DFT results

r2SCAN ΔSCF on r2SCAN+rVV10 geometries run on TMS-functionalized α-cristobalite SiO2(101) with 2.4 O-TMS and 2.4 OH per nm², surface O atom (bonded to Si, and to Hf of the adsorbate; 3.3 Å below the adsorbate-free surface's top heavy atom) beside the adsorbed product of the step O-H* + HfCl4 → O-HfCl3* + HCl, coverage 0.61 × 10¹⁴ cm⁻² (remark: its lab check passed, but had no case like this; one of several forms of this termination; the product may have lower forms) finished: BE(O 1s) relative to E_vac of the surface prior to adsorption (single-line experimental calibration) = 536.84 eV, ΔEB(O 1s) relative to the substrate line = -0.43 eV, initial-state part of BE(O 1s) − BE(substrate O 1s) = 0.32 eV, relaxation contribution to the O 1s chemical shift with respect to the substrate peak = -0.75 eV
PBEsol ΔSCF on r2SCAN+rVV10 geometries run on bare hexagonal La2O3(0001), surface O atom (bonded to 6 La; 2.1 Å below the surface's top heavy atom; one of 9 alike) (remark: its lab check passed, but had no case like this; a little less sure, as it converged slowly) finished: oxygen 1s ionisation energy referred to the vacuum level and calibrated against one measured line = 533.18 eV
PBEsol ΔSCF on r2SCAN+rVV10 geometries run on Si(111) with a full monolayer of OH in on-top sites, surface O atom (bonded to Si, and to Hf of the adsorbate; 0.1 Å below the adsorbate-free surface's top heavy atom) beside the adsorbed product of the step O-H* + HfCl4 → O-HfCl3* + HCl, coverage 0.87 × 10¹⁴ cm⁻² (remark: its lab check passed, but had no case like this; an idealized termination; the product may have lower forms) finished: BE(O 1s) relative to E_vac of the surface prior to adsorption (single-line experimental calibration) = 534.98 eV
r2SCAN ΔSCF on r2SCAN+rVV10 geometries run on (-111)-oriented monoclinic HfO2 after surface hydroxylation (2.3 × 10¹⁴ terminal and 2.3 × 10¹⁴ bridging OH groups/cm²), surface O atom (bonded to Hf, and to Si of the adsorbate; accepting an H bond from O; level with the adsorbate-free surface's top heavy atom) beside the adsorbed product of the step O-H* + SiMe3Cl → O-SiMe3* + HCl, coverage 0.76 × 10¹⁴ cm⁻² (remark: its lab check passed, but had no case like this; the product may have lower forms) finished: BE(O 1s) relative to E_vac of the surface prior to adsorption (single-line experimental calibration) = 535.19 eV, ΔEB(O 1s) relative to the substrate line = -0.02 eV, initial-state part of BE(O 1s) − BE(substrate O 1s) = -0.64 eV, relaxation contribution to the O 1s chemical shift with respect to the substrate peak = 0.62 eV
HSE06 ΔSCF on r2SCAN+rVV10 geometries run on hydroxylated α-Al2O3(0001), with 15.3 bridging OH per nm², surface O atom (bonded to 2 Al, and to Hf of the adsorbate; level with the adsorbate-free surface's top heavy atom; one of 2 alike) beside the adsorbed product of the step O-H* + O-Hf(NEtMe)3* → (O)2Hf(NEtMe)2* + HNEtMe (earlier: Hf(NEtMe)4 binds at O-H and loses NEtMe as HNEtMe), coverage 0.73 per nm² (remark: its lab check passed, but had no case like this; the product may have lower forms) finished: BE(O 1s) relative to E_vac of the surface prior to adsorption (single-line experimental calibration) = 534.05 eV, ΔEB(O 1s) relative to the substrate line = -0.11 eV
PBEsol ΔSCF on r2SCAN+rVV10 geometries run on Ru(0001), with a quarter layer of O in hcp hollows (2×2), O atom (bonded to C, and to Ru of the surface; one of 2 alike) of intact adsorbed CoCp(CO)2, coverage 0.99 per nm² (remark: its lab check passed, but had no case like this) finished: oxygen 1s electron binding energy below the Fermi level after calibration against a single experimental peak = 531.13 eV
PBEsol ΔSCF on r2SCAN+rVV10 geometries run on clean (111) surface of iridium, O atom (bonded to C, and to Ir of the surface) of intact adsorbed CoCp(CO)2, coverage 0.98 × 10¹⁴ cm⁻² (remark: its lab check passed, but had no case like this; partly dissociated, with a bond stretched by over 18%; at best metastable, as a reacted form is lower) finished: oxygen 1s electron binding energy below the Fermi level after calibration against a single experimental peak = 530.61 eV
r2SCAN ΔSCF on r2SCAN+rVV10 geometries run on amorphous InGaZnO4 with 6.9 OH per nm², surface O atom (bonded to Zn and Ga, and to Ta of the adsorbate; 0.2 Å below the adsorbate-free surface's top heavy atom) beside reacted Ta(NMe2)5 (turned into C10H31N5Ta (with H from the slab, on Ga and O)), coverage 0.86 per nm² (remark: its lab check passed, but had no case like this; one small patch, and a learned potential made the glass; the surface is metastable, as it has a lower form; other products may be lower) finished: BE(O 1s) relative to E_vac of the surface prior to adsorption (single-line experimental calibration) = 534.88 eV, ΔEB(O 1s) relative to the substrate line = 0.33 eV, initial-state part of BE(O 1s) − BE(substrate O 1s) = 0.37 eV, relaxation contribution to the O 1s chemical shift with respect to the substrate peak = -0.04 eV
r2SCAN ΔSCF on r2SCAN+rVV10 geometries run on bare Mo(110), O atom (bonded to Mo, and to 3 Mo of the surface) of intact adsorbed MoO2Cl2, coverage 0.89 per nm² (remark: its lab check passed, but had no case like this; partly dissociated, with a bond stretched by over 18%; at best metastable, as a reacted form is lower) finished: oxygen 1s electron binding energy below the Fermi level after calibration against a single experimental peak = 530.78 eV
RPBE ΔSCF on r2SCAN+rVV10 geometries run on gaseous nitric acid (HNO3), O atom (bonded to N; one of 2 alike), isolated, in vacuum finished: oxygen 1s ionisation energy referred to the vacuum level and calibrated against one measured line = 540.37 eV, shift in O 1s core ionisation energy relative to oxygen attached to 2 H in H2O gas = 0.47 eV